Computed values

compound & symmetry & case & method & γ$_{surf}$ [J/m^2] \\
\hline
Zr$_{3}$Zn$_{2}$AlN & #227 & (100) facet & r2SCAN & 1.96 \\